DFT results

Within r2SCAN, orthorhombic ScNi3B2 in Imma is found to have an ε2^inter(0.5 eV) of 54, an ε2^inter(0.75 eV) of 36, an ε2^inter(1 eV) of 31, an ε2^inter(1.25 eV) of 30, an ε2^inter(1.5 eV) of 25 and an ε2^inter(2 eV) of 15.